Q: What does hybrid DFT (HSE06) give for the Ti<sub>Al</sub>–Be<sub>Al</sub> pair in AlN (q = -1, S = 1/2, approximate Cs symmetry)?
A: The net spin on all the Al atoms is 0.05 electrons, the net spin on all the Be atoms is 0.00 electrons, the net spin on all the N atoms is 0.07 electrons and the net spin on all the Ti atoms is 0.88 electrons.